Calculated properties

ωB97M-V/SMD//B3LYP-D4 with no outer waters gives [BiF4(H2O)]- in aqueous media (distorted square pyramidal, singlet) a lowest Wiberg bond order from Bi to F of 0.38, a highest Wiberg bond order from Bi to F of 0.49 and a Wiberg bond order from Bi to water of 0.15.